Calculated properties

The (112) surface plane of bismuth thiophosphate (BiPS4) (Ibca) (terminated by 2 S over a half-occupied layer of S and 2 S, from the bulk band edges) was studied in r²SCAN+rVV10, where its ionization energy equals 6.50 eV. the 2H delafossite AuAlO2 (10-11) surface (terminated by O (out of AuO) over Al, from the bulk band edges) was studied in DFT-r2SCAN, where its ionization energy equals 6.70 eV. Within DFT-HSE06, the Sr3Ta2O8 (11-1) surface (C2/c) (terminated by Sr (out of SrO) over O (out of SrO) and O, from the bulk band edges) is found to have an ionization energy of 5.73 eV. Within DFT-r2SCAN, the ScIn(AsO4)2 (100) surface (I-4m2) (terminated by 2 O over ScInAs2O4, from the bulk band edges) is found to have an ionization energy of 8.43 eV. Within r²SCAN+rVV10, the (010) surface plane of cesium tetrabromozincate (Cs2ZnBr4) (Pnma) (terminated by Br over Cs2ZnBr2, from the bulk band edges) is found to have an ionization energy of 6.80 eV. the SrRhTeO6 (10-11) surface (P312) (terminated by O over O and Te, from the bulk band edges) was studied in DFT-r2SCAN, where its ionization energy equals 5.96 eV. the high-temperature monoclinic bismuth phosphate (101) surface (terminated by O over O and BiP, from the bulk band edges) was studied in DFT-r2SCAN, where its ionization energy equals 7.69 eV. Within DFT-HSE06, the (001) surface of AgO (P21/c) (ending in O over 2 Ag, from the bulk band edges) is found to have an ionization energy of 6.51 eV. the LiSr2Al(CN2)4 (110) surface (C2/c) (terminated by N over LiSrC, from the bulk band edges) was studied in DFT-r2SCAN, where its ionization energy equals 5.10 eV. Within r²SCAN+rVV10, the NbV3O10 (102) surface (P-4m2) (terminated by 2 O (out of VO3) over V, O (out of VO), NbO (out of NbO3) and 2 O, from the bulk band edges) is found to have an ionization energy of 7.30 eV. The (100) surface of Cd4OS3 (Pmn21) (ending in Cd over 2 S, from the bulk band edges) was studied in DFT-HSE06, where its ionization energy equals 6.93 eV. Within DFT-r2SCAN, the pseudo-scheelite cesium perrhenate (101) surface (terminated by O over O, Re, O, ReO2, 2 O and Cs, from the bulk band edges) is found to have an ionization energy of 8.90 eV. the MgGa2SnN4 (001) surface (I-42m) (terminated by a half-occupied layer of Ga over 2 N, from the bulk band edges) was studied in DFT-r2SCAN, where its ionization energy equals 5.16 eV. Within r²SCAN+rVV10, the ordered Hg0.4Cd0.4Zn0.2Se (001) surface (I-4m2) (terminated by a half-occupied layer of Hg over Se and Hg, from the bulk band edges) is found to have an ionization energy of 5.38 eV. Within DFT-r2SCAN, the (11-20) surface of La2ZnSnO6 (R-3) (ending in 2 O over O, from the bulk band edges) is found to have an ionization energy of 6.10 eV. Within DFT-r2SCAN, the (11-20) surface of AuAlS2 (P63/mmc) (ending in AuAlS2 over AuAlS2, from the bulk band edges) is found to have an ionization energy of 6.27 eV. the Rh2O3(II)-type alumina (101) surface (terminated by O over Al, from the bulk band edges) was studied in DFT-HSE06, where its ionization energy equals 8.48 eV. Within DFT-HSE06, the Sr3Ti2VO9 (110) surface (C2/m) (terminated by a half-occupied layer of O over SrVO, from the bulk band edges) is found to have an ionization energy of 6.38 eV. the GeSb2Se4 (0001) surface (R-3m) (terminated by Se over Sb, from the bulk band edges) was studied in DFT-HSE06, where its ionization energy equals 5.06 eV. the ordered CuInSe1.5S0.5 (110) surface (C2) (terminated by Se over In, from the bulk band edges) was studied in DFT-r2SCAN, where its ionization energy equals 5.12 eV. Within r²SCAN+rVV10, the ordered AgGaTe0.5Se1.5 (110) surface (C2) (terminated by Ag over Se, from the bulk band edges) is found to have an ionization energy of 5.22 eV. the MnSnGeO6 (100) surface (P42nm) (terminated by 2 O over O, from the bulk band edges) was studied in r²SCAN+U, where its ionization energy equals 7.92 eV. the OsSbS (100) surface (P21/c) (terminated by Sb over Os, from the bulk band edges) was studied in DFT-HSE06, where its ionization energy equals 5.20 eV. the ordered BeTe0.5Se0.5 (100) surface (P-4m2) (terminated by BeTe over BeSe, from the bulk band edges) was studied in DFT-HSE06, where its ionization energy equals 5.97 eV. the hexagonal YGaO3 (10-10) surface (P63cm) (terminated by O over YGaO, O and YGaO3, from the bulk band edges) was studied in DFT-HSE06, where its ionization energy equals 6.55 eV. the ordered Mg0.25Cd0.5Zn0.25Se (001) surface (I-4) (terminated by Mg (out of MgCd) over 2 Se, from the bulk band edges) was studied in r²SCAN+rVV10, where its ionization energy equals 7.27 eV. Within DFT-HSE06, the FeIn(AsO4)2 (100) surface (I-4m2) (terminated by 2 O over FeInAs2O4, from the bulk band edges) is found to have an ionization energy of 9.34 eV. The (22-3) surface of Ca2W3O8 (Cm) (ending in Ca2WO4 (out of Ca2W3O8) over Ca2W3O8, from the bulk band edges) was studied in r²SCAN+U, where its ionization energy equals 3.92 eV. the LaPtO3 (010) surface (Pbcm) (terminated by LaO2 over Pt, from the bulk band edges) was studied in DFT-r2SCAN, where its ionization energy equals 4.94 eV. The (001) surface of Rb4B9S9 (P-1) (ending in Rb over S, from the bulk band edges) was studied in DFT-r2SCAN, where its ionization energy equals 4.33 eV. Within r²SCAN+rVV10, the (110) surface of AgZn2AlTe4 (I-42m) (ending in Te over 2 Zn, from the bulk band edges) is found to have an ionization energy of 5.44 eV. the PbZr3O8 (114) surface (I-42m) (terminated by a half-occupied layer of O over 2 O (out of 3 O) and PbZr, from the bulk band edges) was studied in DFT-HSE06, where its ionization energy equals 8.52 eV.